DFT results

formula; space group; case; functional; result
Ag2InGaO4; R-3m, No. 166; 1/1 superlattice; PET-OMAD-S+D3(BJ) (machine-learned potential); "Voigt–Reuss–Hill shear modulus 32.11 GPa; Young's modulus E in the Hill approximation 89.42 GPa; elastic constant C11 188.9 GPa; elastic constant C12 86.88 GPa; elastic constant C13 92.00 GPa; elastic constant C33 387.0 GPa"
NaAlSnTeSe3; P1, No. 1; at 4 GPa; DFT (r2SCAN); "distance from tin to the furthest atom in its first coordination sphere 2.703 Å; relative change in volume ΔV/V0 -14.82 %"